First-principles data

compound; space group; case; theory; remark; E_form [eV]
Al₃P₂As; #156; neutral Cuᵢ center, relative to the pure elements, supercell of 24 atoms; MACE-MPA-0 (machine-learned potential); -; 1.35
GaAl₂N₃; #8; neutral Al_Ga center (site 1 of 2), relative to the pure elements, supercell of 36 atoms; MACE-MPA-0 (machine-learned potential); -; -1.88
orthorhombic perovskite potassium niobium oxide; -; neutral Vac_O center (site 2 of 2), biaxially strained by -1% in the (100) plane, supercell of 30 atoms, pure-element chemical potentials; GGA-PBEsol; -; 5.33
Sr₂Ni₂SiGe; #25; neutral Vac_Si center, relative to the pure elements, supercell of 24 atoms; GGA-PBEsol; -; 2.18
LuTlSe₂; #166; neutral Cuᵢ center, relative to the pure elements, supercell of 28 atoms; MACE-MPA-0 (machine-learned potential); -; 1.04
cristobalite-type BPO4; I-4; neutral B vacancy, 48-atom cell, from the pure elements; PBE+D3(BJ); doubtful: it includes the strain energy of another functional's geometry; 11.19
lithium chromate; #63; neutral Vac_O center (2-fold site), relative to the pure elements, supercell of 28 atoms; GGA-PBEsol; -; 3.27
alpha-tellurium dioxide; -; neutral Oᵢ center, supercell of 24 atoms, under tellurium-rich conditions; WC; doubtful: it includes the strain energy of another functional's geometry; 2.77
LiFeP; #129; neutral Vac_P center, relative to the pure elements, supercell of 24 atoms; LDA; -; 4.68
CdZn3S2Se2; P3m1; neutral Cd vacancy, 32-atom cell, from the pure elements; GGA-PBE; -; 3.45
W2B; I4/mcm; neutral W vacancy, 24-atom cell, W-rich; GGA-PBEsol; -; 2.85
HfSnTe3S; Pm; neutral S-on-Sn antisite, 24-atom cell, from the pure elements; PBE+D3(BJ); -; 1.00
cubic perovskite rubidium cadmium trifluoride; -; neutral Vac_Cd center, relative to the pure elements, supercell of 40 atoms; LDA; doubtful: it includes the strain energy of another functional's geometry; 6.97
beta-sodium disulfide; -; neutral S_Na center (site 2 of 2), supercell of 32 atoms, under sodium-rich conditions; r²SCAN; -; 5.30
TiTaSi₄; #38; neutral Ti_Ta center, relative to the pure elements, supercell of 30 atoms; GGA-PBEsol; -; -0.99
Sn₂Si₃Ge₅; #119; neutral Vac_Ge center (site 1 of 3), relative to the pure elements, supercell of 30 atoms; MACE-MPA-0 (machine-learned potential); -; 2.57
Se; P3121; neutral Li interstitial, under -1% of biaxial strain in the (0001) plane, 27-atom cell, from the pure elements; GGA-PBEsol; doubtful; -0.71
MgH₂MoO₅; #2; neutral Vac_O center (site 2 of 5), relative to the pure elements, supercell of 36 atoms; GGA-PBEsol; -; 5.32
C15 ZrV₂; #227; neutral Va_V center, supercell of 24 atoms, under zirconium-rich conditions; LAK; doubtful: it includes the strain energy of another functional's geometry; 1.77
Si₄CGe₃; #8; neutral Vac_Si center (site 1 of 4), relative to the pure elements, supercell of 32 atoms; r²SCAN; -; 1.86
stishovite (silicon dioxide); #136; neutral Oᵢ center, supercell of 24 atoms, under silicon-rich conditions; WC; doubtful: it includes the strain energy of another functional's geometry; 9.09
phenacite-type germanium(IV) nitride; -; neutral Vac_N center (site 2 of 2), supercell of 28 atoms, under nitrogen-rich conditions; MACE-MPA-0 (machine-learned potential); -; 1.94
WSeTe; P3m1; neutral Se vacancy (site 4 of 4), 36-atom cell, from the pure elements; PET-MAD-S 1.6 (machine-learned potential); doubtful: it includes the strain energy of another functional's geometry; 3.54
Si₂CGe; #160; neutral Vac_Ge center (site 2 of 2), relative to the pure elements, supercell of 32 atoms; GGA-PBEsol; -; -1.07
InGaSb₂; #115; neutral Vac_Ga center (site 1 of 2), relative to the pure elements, supercell of 24 atoms; r²SCAN; doubtful: it includes the strain energy of another functional's geometry; 2.75
TiSSe; #156; neutral Vac_Se center, relative to the pure elements, supercell of 27 atoms; PBE+D3(BJ); -; 2.14
NaI; Fm-3m; neutral I vacancy, 32-atom cell, Na-rich; GGA-PBEsol; -; 0.80
SrCaCu₁₀; #191; neutral Ca_Cu center (site 1 of 3), relative to the pure elements, supercell of 36 atoms; GGA-PBE; -; 1.53
Mo₂SSe₃; #156; neutral S_Se center (site 1 of 3), relative to the pure elements, supercell of 24 atoms; rev-vdW-DF2; -; -0.56
MgAg₂; #12; neutral Vac_Ag center (site 2 of 3), supercell of 36 atoms, under silver-rich conditions; PET-MAD-S 1.6 (machine-learned potential); -; 0.96
HfSn₃C₄; #215; neutral Vac_Sn center, relative to the pure elements, supercell of 32 atoms; MACE-MPA-0 (machine-learned potential); -; 4.35
Rb₂MnS₂; #72; neutral Vac_Mn center, relative to the pure elements, supercell of 30 atoms; r²SCAN+rVV10; "not the ground state; doubtful: it includes the strain energy of another functional's geometry"; 2.91